Computed values

A Zn atom (bonded to 4 O; 2.86 Å from the defect) at interstitial H (charge -1; as H on metal; nearest metals Zn at 1.7 Å, Zn at 2.0 Å, Zn at 2.4 Å, Zn at 2.5 Å and Zn at 2.9 Å) in amorphous oxide of Ga and Zn in the atomic ratio 1:5 was studied in r²SCAN (remark: such values missed their lab check; a learned potential made the glass; usually not the lowest form at this charge), where its electric quadrupole interaction constant C_Q(⁶⁷Zn) equals -23.6 MHz and its EFG tensor asymmetry equals 0.41.
Within LAK on r²SCAN geometries, a Zn atom (bonded to 5 O; 3.00 Å from the defect) at interstitial H (charge -1; as H on metal; nearest metals Ga at 1.6 Å, Ga at 2.5 Å, Zn at 2.7 Å, Ga at 2.8 Å and Zn at 3.0 Å) in amorphous Ga-Zn oxide (Ga:Zn = 1:1) (remark: such values missed their lab check; a learned potential made the glass; usually not the lowest form at this charge; includes a lasting rearrangement of the glass) is found to have an electric quadrupole interaction constant C_Q(⁶⁷Zn) of -19.0 MHz.
A Zn atom (neighbours O at 1.94, 1.96, 1.96 and 2.11 Å; nearest metal Zn at 2.72 Å; 2.5 Å from the defect) at an O vacancy (charge +2; the missing O was bonded to 4 Zn; nearest metals Zn at 2.1 Å, Zn at 2.4 Å, Zn at 2.5 Å, Zn at 3.1 Å and Zn at 3.2 Å) in amorphous oxide of In and Zn in the atomic ratio 1:5 was studied in HSE06 on r²SCAN geometries (remark: such values missed their lab check; a learned potential made the glass; includes a lasting rearrangement of the glass), where its electric quadrupole interaction constant C_Q(⁶⁷Zn) equals 21.1 MHz and its EFG tensor asymmetry equals 0.56.
Within LAK on r²SCAN geometries, a Zn atom (bonded to 4 O; 3.41 Å from the defect) at an O vacancy holding two H (charge 0; as two H on metals; the missing O was bonded to 1 In and 3 Zn; nearest metals Zn at 1.8 Å, In at 1.9 Å, Zn at 2.0 Å, Zn at 3.2 Å and Zn at 3.2 Å) in a-InGaZnO₄ (low density, 4.75 g/cc) (remark: such values missed their lab check; a learned potential made the glass; includes a lasting rearrangement of the glass) is found to have an electric quadrupole interaction constant C_Q(⁶⁷Zn) of 27.5 MHz.
A Zn atom (bonded to 4 O; 3.32 Å from the defect) at interstitial H (charge +1; as a hydroxyl; nearest metals Ga at 2.3 Å, Zn at 2.6 Å, Zn at 2.6 Å, Ga at 3.0 Å and Zn at 3.3 Å) in amorphous Ga-Zn oxide (Ga:Zn = 2:1) was studied in r²SCAN (remark: such values missed their lab check; a learned potential made the glass; the sign means little, as η is near 1), where its electric quadrupole interaction constant C_Q(⁶⁷Zn) equals 10.3 MHz and its EFG tensor asymmetry equals 0.99.
Within r²SCAN, a Zn atom (bonded to 4 O; 2.65 Å from the defect) at interstitial H (charge -1; as a hydroxyl; nearest metals Zn at 2.5 Å, Zn at 2.6 Å, Zn at 2.7 Å, Zn at 2.8 Å and Zn at 2.9 Å) in amorphous oxide of In and Zn in the atomic ratio 1:2 (remark: such values missed their lab check; a learned potential made the glass; it may ionize in a larger cell; metals trap two of the electrons, and in HSE06 such forms are almost never as stable as charge +1; includes a lasting rearrangement of the glass) is found to have an electric quadrupole interaction constant C_Q(⁶⁷Zn) of 26.8 MHz and an EFG tensor asymmetry of 0.46.
A Zn atom (bonded to 4 O at 1.83 to 2.25 Å) in amorphous In-Ga-Zn oxide (In:Ga:Zn = 2:1:3) (defect-free, quenched sample 7) was studied in r²SCAN with semicore states (remark: such values missed their lab check; a learned potential made the glass), where its electric quadrupole interaction constant C_Q(⁶⁷Zn) equals -34.0 MHz.
A Zn atom (bonded to 4 O; 3.79 Å from the defect) at interstitial H (charge -1; as H on metal; nearest metals Zn at 1.6 Å, Zn at 1.6 Å, Ga at 3.0 Å, Zn at 3.5 Å and Zn at 3.6 Å) in amorphous oxide of Ga and Zn in the atomic ratio 1:2 was studied in LAK on r²SCAN geometries (remark: such values missed their lab check; a learned potential made the glass; usually not the lowest form at this charge; includes a lasting rearrangement of the glass), where its electric quadrupole interaction constant C_Q(⁶⁷Zn) equals 23.1 MHz.
A Zn atom (bonded to 4 O; 3.72 Å from the defect) at interstitial H (charge -1; as H on metal; nearest metals In at 1.7 Å, Zn at 1.8 Å, In at 2.1 Å, In at 3.3 Å and In at 3.4 Å) in amorphous In-Zn oxide (In:Zn = 2:1) was studied in HSE06 on r²SCAN geometries (remark: such values missed their lab check; a learned potential made the glass; usually not the lowest form at this charge), where its electric quadrupole interaction constant C_Q(⁶⁷Zn) equals 42.0 MHz.
A Zn atom (bonded to 4 O; 2.78 Å from the defect) at an O vacancy with one H 3.8 Å away (charge -1; as H on metal; the missing O was bonded to 1 Ga and 2 Zn; the metals nearest to the vacant site are In at 1.6 Å, In at 1.8 Å, Zn at 1.9 Å, Zn at 3.5 Å and In at 3.6 Å) in amorphous phase of In-Ga-Zn-O with 5:1:3 cation stoichiometry was studied in LAK on r²SCAN geometries (remark: such values missed their lab check; a learned potential made the glass; it may ionize in a larger cell; metals trap two of the electrons, and in HSE06 such forms are almost never as stable as charge +1), where its electric quadrupole interaction constant C_Q(⁶⁷Zn) equals 26.1 MHz.
A Zn atom (bonded to 4 O at 1.91 to 2.03 Å) in amorphous In-Zn oxide (In:Zn = 1:1) (defect-free, quenched sample 5) was studied in r²SCAN with semicore states (remark: such values missed their lab check; a learned potential made the glass), where its electric quadrupole interaction constant C_Q(⁶⁷Zn) equals 15.7 MHz.
Within LAK on r²SCAN geometries, a Zn atom (with a share of the trapped electrons; neighbours O at 1.90, 2.05 and 2.19 Å; nearest metal Zn at 2.41 Å; 4.21 Å from the defect) at interstitial H (charge -1; as a hydroxyl; nearest metals Zn at 2.6 Å, Zn at 2.6 Å, Zn at 2.6 Å, Ga at 2.6 Å and Zn at 2.8 Å) in amorphous phase of In-Ga-Zn-O with 1:3:6 cation stoichiometry (remark: such values missed their lab check; a learned potential made the glass; it may ionize in a larger cell; metals trap two of the electrons, and in HSE06 such forms are almost never as stable as charge +1; includes a lasting rearrangement of the glass) is found to have an electric quadrupole interaction constant C_Q(⁶⁷Zn) of -26.0 MHz and an EFG tensor asymmetry of 0.72.